DFT results

crystal & space group & method & result \\
\hline
rhombohedral Ba3Al(BO3)3 & R-3, rhombohedral & r²SCAN & ratio of bulk modulus to shear modulus 1.95; longitudinal speed of sound 5.74 km s⁻¹; v_t 3.17 km s⁻¹; mean acoustic wave velocity 3.53 km s⁻¹; Θ_D 448 K; minimum lattice thermal conductivity 1.2 W/(m·K) \\
tetragonal MnZnGa2 & P4/mmm, tetragonal & r²SCAN & real part of the dielectric function at 633 nm -5.1; imaginary part of the dielectric function at 633 nm 33 \\
Tl2PaCl7 & C2/c & r2SCAN+rVV10 & thallium 6s occupation number per atom 1.9; band center ε_6s − E_VBM of occupied Tl states -2.72 eV; thallium 6p occupation number per atom 0.7; protactinium 6d occupation number per atom 2.5; protactinium 5f occupation number per atom 1.5; band center ε_5f − E_VBM of occupied Pa states -1.49 eV \\
tetragonal BaSr2Al & P4/mmm, tetragonal & r²SCAN & N_5d(E_F) of Ba in states/(eV·Ba atom) 0.71; N_4d(E_F) of Sr in states/(eV·Sr atom) 0.40; N_3p(E_F) of Al in states/(eV·Al atom) 0.61 \\
trigonal Lu2CAt2 & P-3m1, trigonal & r2SCAN+rVV10 & m_e* in the ab plane 0.32 m0; m_e*[001] 5.2 m0 \\
monoclinic LaSb3S6 & P2_1/m, monoclinic & r2SCAN+rVV10 & shear elastic modulus 17.9 GPa; Young's modulus 45.5 GPa; ν 0.27; crystal density 4.52 g/cm3; inverse volume compressibility 30.3 GPa; universal anisotropy index A^U 1.5 \\
rhombohedral Rb5GaAs2 & R-3m, rhombohedral & HSE & theoretical electronic band gap 0.00 eV \\
tetragonal LaAg2Zn2 & I4/mmm, tetragonal & r²SCAN & N_5d(E_F) of La in states/(eV·La atom) 1.52; N_4f(E_F) of La in states/(eV·La atom) 0.19; N_4d(E_F) of Ag in states/(eV·Ag atom) 0.048; N_3d(E_F) of Zn in states/(eV·Zn atom) 0.007 \\